amorphous phase of InGaZnO₄ (270 K/ps quench), In atom (neighbours O at 2.11, 2.19, 2.21, 2.23 and 2.41 Å; H at 1.76 Å; nearest metal Ga at 3.01 Å; 1.76 Å from the defect) at interstitial H (charge -1; as H on metal; nearest metals In at 1.8 Å, In at 2.8 Å, Zn at 3.1 Å, Ga at 3.1 Å and Zn at 3.3 Å); LAK on r2SCAN geometries (remark: such values missed their lab check, which had only other elements; a learned potential made the glass; usually not the lowest form at this charge); indium-115 quadrupolar coupling C_Q -318 MHz; quadrupolar asymmetry parameter ηQ 0.21